First-principles data

bare Ru(0001), C atom (in C10H24N3W; bonded to 3 H and N; one of 2 alike) of reacted W(NtBu)2(NMe2)2 (split into C10H24N3W (on Ru) and C2H6N (on Ru)), coverage 0.63 per nm² by r2SCAN on r2SCAN+rVV10 geometries (remark: other products may be lower) => Bader charge on C in the ground state 0.37 e, q$_{Bader}$(C) with the core hole (hole charge included) -0.77 e, screening electrons gained by the adsorbate with the core hole (Bader count, which overstates charge transfer) 0.62, peak-to-peak variation of the initial-state carbon 1s shift among like atoms 0.11 eV
clean W(110), methoxo(methyl)bis(methylcyclopentadienyl)hafnium adsorbed on a full inhibitor layer of pyridine (bound by pyridine → C5H4N* + ½ H2; 4.7 per nm²), less one molecule per cell,, slab cell with a surface area of 1.48 nm² by transition-state theory on r2SCAN+rVV10 (remark: not checked against measurements; the reference layer relaxed to a lower form; with estimated vibrations) => Arrhenius activation energy of molecular desorption at 250 °C 0.91 eV, log10(A$_{des}$ / s⁻¹) for molecular desorption at 250 °C 18.8, common logarithm of k$_{des}$ in s⁻¹ for the molecularly adsorbed species leaving intact at 150 °C 7.9, common logarithm of k$_{des}$ in s⁻¹ for the molecularly adsorbed species leaving intact at 250 °C 10.0, common logarithm of k$_{des}$ in s⁻¹ for the molecularly adsorbed species leaving intact at 350 °C 11.4
dual cation-doped m-Hf$_{0.5}$Zr$_{0.5}$O$_{2}$ (P21/c) with La on 6.25% and Ge on 3.12% of cation sites and charge-compensating vacancies on 1.56% of O sites, zero stress, one Zr$_{15}$Hf$_{14}$La$_{2}$GeO$_{63}$ special quasirandom structure (SQS) by DFT-HSE06 => mean static dielectric constant at fixed strain 19.5, lowest principal low-frequency permittivity at constant strain, electronic plus ionic 16.7, middle principal static relative permittivity at fixed strain 20.3, highest principal component of the static clamped-strain permittivity 21.6
gaseous NbH2⁺, quintet, rearranged, cation of: niobium dihydride by B2GP-PLYP-D3(BJ)//ωB97X-D3(BJ) => relative electronic energy of the triplet (quintet = 0) 0.51 eV
bare Rh(111), O atom (bonded to C, and to Rh of the surface) of intact adsorbed HCOOH, coverage 1.01 per nm² by RPBE ΔSCF on r2SCAN+rVV10 geometries (remark: at best metastable, as a reacted form is lower) => oxygen 1s electron binding energy below the Fermi level after calibration against a single experimental peak 532.15 eV
wurtzite-structure AlN with 8.33% of its cation sites occupied by In, ε = -1% (biaxial), (0001) film, Al$_{44}$In$_{4}$N$_{48}$ SQS supercell, collective wurtzite-to-wurtzite inversion via the layered-hexagonal geometry by r2SCAN+rVV10 => cell volume per cation at the saddle point 19.17 Å^3, c/a ratio in the transition-state geometry 1.476, calculated E$_{g}$ (at the transition state) 3.56 eV
gaseous SiMe3(SH)⁺, doublet, cation of: trimethyl(sulfanyl)silane by ωB97X-D3(BJ) => zero point energy (ZPE) 3.272 eV
HfSiO4 (I41/amd), vacancy of O, charge +1, spin 1/2, about Cs symmetry, nucleus: Hf with 8 O at 2.09 to 2.27 Å, 3.65 Å from the atom with the most spin by DD-PBE0 on HSE06 geometries (remark: this charge is never the stable one; the isotropic part lacks core polarization) => isotropic hyperfine coupling constant of ¹⁷⁷Hf 23.3 MHz, ¹⁷⁷Hf anisotropic hyperfine parameter b (A∥ = a + 2b) 1.95 MHz
AlMe2(OiPr) adsorbed on Si(100)-(2×1), with one Cl on each dimer atom, non-dissociative adsorption, θ = 0.85 nm⁻² by rev-vdW-DF2//r2SCAN+rVV10 (remark: not checked against measurements; counts from the monomer, though the vapour can be largely dimers; at best metastable, as a reacted form is lower in r2SCAN+rVV10) => adsorption energy E$_{ads}$ (negative = exothermic) -0.42 eV
a-In-Zn-O (cation ratio In:Zn = 1:2), O vacancy holding one H (charge 0; as H on metal; the missing O was bonded to 1 In and 2 Zn; nearest metals Zn at 1.8 Å, Zn at 2.0 Å, In at 2.1 Å, In at 3.2 Å and Zn at 3.3 Å) by DFT-HSE06 (remark: not checked against measurements; a learned potential made the glass; it may ionize in a larger cell) => excess energy over the mean of the next higher and next lower charge states (positive means never the ground state) 0.72 eV
cubic ruthenium monoaluminide (#221), freestanding nanowire (growth direction [111], diameter 0.96 nm), 28 atoms/cell, cell formula Al$_{14}$Ru$_{14}$, 300 K, I ∥ wire axis by PBEsol on rescaled r2SCAN geometries (remark: not checked against measurements; functionals differ widely on its moments) => Sharvin conductance at a Fermi-level offset of -0.2 eV 5.84 G₀, Sharvin conductance at a Fermi-level offset of -0.1 eV 6.09 G₀, Sharvin conductance at a Fermi-level offset of +0.1 eV 5.59 G₀, Sharvin conductance at a Fermi-level offset of +0.2 eV 3.91 G₀
CaTiO$_{3}$ (perovskite, 8 f.u. cell, 2 Zr in place of Ti), one quasirandom arrangement, vanishing stress tensor, sp. gr. P1 by DFT-PBEsol (remark: not checked against measurements; functionals give different space groups) => calculated E$_{g}$ 2.59 eV
α-aluminum(III) oxide, C–C complex ($\mathrm{C_{O}}$–$\mathrm{C_{Al}}$), charge +3, C1 symmetry, local vibrational mode: the highest of 4, shared by the defect's C and C by PBEsol at r2SCAN's lattice (remark: its lab check passed, but had no case like this; the structure may be metastable in r2SCAN) => ν$_{harm}$ 1293 cm-1
gaseous GaO, name: gallium monoxide by CCSD(T)//ωB97X-D3(BJ) => adiabatic electron affinity E$_{ea}$ 2.64 eV
hexagonal aluminium nitride (#186), I$_{1}$ stacking fault on (0001) by DFT-r2SCAN => excess volume per unit fault area, ΔV/A 0.035 angstrom, change in electron potential energy across the fault in the direction of the cation face -0.292 eV
m-zirconium(IV) oxide, vacant Zr site ($\mathrm{Va_{Zr}}$), net magnetization 0 μB (q = -2), 1 μB (q = -3), metastable geometry for q = -2 by HISS (remark: one charge is never the lowest (negative U); a lower electronic state was found; one vibration describes it poorly; the host also self-traps holes; from an extrapolated curve; such barriers missed their lab check, and real ones can be far lower) => Marcus barrier height for hole trapping at the defect with charge -3 0.17 eV
oxygen interstitial (O_i) in low-density amorphous InGaZnO$_{4}$, density 5.53 g/cc, at a site where it rests at charge 0 as a peroxide ion, with O bonded to Zn at 2.00 Å, In at 2.12 Å, Zn at 2.35 Å, In at 2.64 Å, and O bonded to In at 2.09 Å by HSE06 (relaxed in HSE06) (remark: a learned potential made the glass; not checked against measurements, and a related check on crystals missed; the RPA puts such levels lower in energy; one site in one model) => transition level (0/2-) below E$_{c}$ 1.54 eV
HfO$_{2}$/SiO$_{2}$ on (001) Si$_{0.75}$Ge$_{0.25}$ coherently strained to silicon, Si atom (bonded to 2 Si at 2.39 to 2.45 Å and 1 Ge at 2.46 Å; 0.0 Å from the defect's centre; 0.1 Å into the Si0.75Ge0.25 from the Si0.75Ge0.25/SiO2 interface at the channel's upper face) at a Si dangling bond (backed by two Si and one Ge) (charge -1; 0.1 Å into the Si0.75Ge0.25 from the Si0.75Ge0.25/SiO2 interface at the channel's upper face) in a stack by PBEsol ΔSCF on HSE06 geometries (remark: atoms' shifts narrowly missed their lab check; one small model of the interface; the alloy is an ordered stand-in; the frozen core made Si's shifts 12% too large in test molecules) => E$_{B}$(Si 2p, with defect) − E$_{B}$(Si 2p, same atom without defect) -1.16 eV, Si 2p binding-energy shift excluding final-state screening, vs. the same atom with no defect -0.96 eV, core-hole screening contribution to the Si 2p shift with respect to the same atom in the absence of the defect -0.20 eV
Nb (single atom) / free-standing pristine 1L 1T-ZrS$_{2}$ by RPBE on r2SCAN+rVV10 geometries (remark: the same calculation in r2SCAN+rVV10 missed its lab check; may not be converged) => maximum binding energy over all sites, relative to the free atom (positive = bound) 4.92 eV, E$_{TS}$ − E$_{free}$ atom for penetration through the sheet -2.71 eV
gas-phase reaction CrO2(NEt2)2 → CrO2(NEt2) + NEt2 by a collision-limit estimate on PBE0-D3(BJ) (remark: not checked against measurements) => upper-bound log10 k(p→∞) at 200 °C, with k in s⁻¹ -2.9, upper-bound log10 k(p→∞) at 300 °C, with k in s⁻¹ 1.3, upper-bound log10 k(p→∞) at 400 °C, with k in s⁻¹ 4.2
amorphous SiBCN with 8 at.% H (Si$_{28}$B$_{24}$N$_{54}$C$_{8}$H$_{10}$ model), one H2O molecule, at the minimum-energy site of one simulation cell, centre 1.9 Å from the closest atom of the guest-free glass, closest contact O···B = 1.61 Å by r2SCAN on r2SCAN+rVV10 geometries (remark: not checked against measurements; the glass is a bond-switching model; for the intact gas, which may also react with the glass) => energy of solution from the gas phase (negative if energetically favourable) -0.86 eV
a-Ga-Zn-O (cation ratio Ga:Zn = 1:2), O atom (bonded to 2 Ga and 1 Zn; 2.38 Å from the defect) at an O vacancy (charge +2; the missing O was bonded to 4 Zn; nearest metals Zn at 2.2 Å, Zn at 2.6 Å, Zn at 3.0 Å, Ga at 3.1 Å and Zn at 3.2 Å) by DFT-r2SCAN (remark: not checked against measurements; a learned potential made the glass; without the cell's charged background, about 0.2 eV higher per unit of positive charge; with the core hole its sign may differ) => initial-state O 1s core-level shift (CLS) from the mean O binding energy in the defect-free film 0.62 eV, initial-state contribution to the O 1s binding energy shift, referenced to the same atom with no defect present 0.09 eV
wurtzite-structure GaN with 33.3% of its cation sites occupied by Y, zero stress, one Ga$_{32}$Y$_{16}$N$_{48}$ special quasirandom structure (SQS) by DFT-HSE06 (remark: the same calculation in r2SCAN+rVV10 missed its lab check) => ε∞ (E ⊥ c) 5.57, ion-clamped dielectric constant parallel to c 5.62
L11 PtCu (R-3m), r2SCAN structure by PBEsol + Boltzmann transport with a constant mean free path (remark: the same calculation in r2SCAN missed its lab check; the mean Hall coefficient's sign depends on the scattering that is assumed; so anisotropic that a polycrystal's value can lie far from the mean) => ordinary Hall coefficient for B ∥ a and ω$_{cτ}$ ≪ 1 at 295 K (R$_{H}$ < 0 for electrons) -0.451 ×10⁻¹⁰ m³/C, initial slope dρ_H/dB of the ordinary Hall resistivity at 295 K for B ∥ c (negative if electron-like) 0.611 ×10⁻¹⁰ m³/C, ordinary Hall effect (OHE) coefficient averaged over orientations at 295 K (weak field, negative for electrons) -0.097 ×10⁻¹⁰ m³/C
formation of Si(OH)(NH$_{2}$)$_{2}$(OP(O)(OH)$_{2}$) and SiH$_{3}$(NH$_{2}$) from Si(OH)(NH$_{2}$)$_{2}$(NHSiH$_{3}$) and H$_{3}$PO$_{4}$ in water, solutes in molecular (undissociated) form, 1 M in pure water, implicit solvation only by PBE0-D3(BJ)/SMD//B3LYP-D4 (remark: checked against only a few measurements) => ΔG of reaction (25 °C) -65.2 kJ mol⁻¹
amorphous In-Ga-Zn oxide (In:Ga:Zn = 3:1:2), O atom (bonded to 2 In and 1 Ga at 1.82 to 2.13 Å), defect-free, quenched sample 3 by HSE06 on r2SCAN geometries (remark: such values missed their lab check; a learned potential made the glass) => NQCC C_Q for ¹⁷O 4.97 MHz
monoclinic HfO2 (P21/c), interstitial Ta, net spin 0 μB at charge +3 and 1 μB at charge +2 by DFT-HSE06 (remark: the spin is unsure; a lower electronic state was found; the host also self-traps holes; such energies were too low in their lab check) => E$_{em}$ for hole capture at q = +2 (vertical, if radiative) 2.46 eV, vertical photoionization energy for hole emission from charge state +3 4.33 eV
*CHCHCO + *O → *CCHCO + *OH on Co(0001) by harmonic transition-state theory on optB88-vdW//rev-vdW-DF2 (remark: the same calculation in rev-vdW-DF2 missed its lab check on barriers) => common logarithm of the rate constant of the forward reaction in s⁻¹ per site, at 200 °C and unit coverages 0.5, common logarithm of the rate constant of the forward reaction in s⁻¹ per site, at 300 °C and unit coverages 2.7, common logarithm of the rate constant of the forward reaction in s⁻¹ per site, at 400 °C and unit coverages 4.3, log10(k$_{rev}$/s⁻¹) at 300 °C, per site at unit coverages 5.6
Mn solutes at the symmetric Σ3 (111)[1-10] tilt boundary in bcc Mo, replacing Mo, 1.45 solute atoms per nm² by LDA + Landauer transport (remark: the same calculation in r2SCAN missed its lab check on pure metals' clean boundaries; what a magnetic solute adds depends strongly on the functional; the functionals differ on the solute's moment; may not be converged; its magnetic state is unsure) => spin-up channel area-specific resistance 1.51 fΩ m², spin-down RA product 1.51 fΩ m²
scission of SiH$_{2}$F$_{2}$* into SiH$_{2}$F* and F* on the (011) face of IrSi terminated by Si (axes b < a < c) by r2SCAN+rVV10//rev-vdW-DF2 (remark: not checked against measurements) => ΔE$_{rxn}$ (species adsorbed separately) -1.86 eV
SiH(CH$_{3}$)$_{3}$ + HI → SiHI(CH$_{3}$)$_{2}$ + CH$_{4}$ (gas-phase protonolysis) by r2SCAN-D4//ωB97X-D3(BJ) => reaction enthalpy ΔH$_{r}$ (298 K) -94.9 kJ mol⁻¹
Ni3Ti-type HfPt$_{3}$, structure optimized with r2SCAN by LAK => resistivity–mean free path product for transport along a, constant-λ approximation 92.3 ×10⁻¹⁶ Ω m², product of bulk resistivity and electron mean free path for current along c, with constant mean free path 47.5 ×10⁻¹⁶ Ω m², ratio λ/⟨σ⟩ of mean free path to direction-averaged conductivity (constant λ) 70.2 ×10⁻¹⁶ Ω m²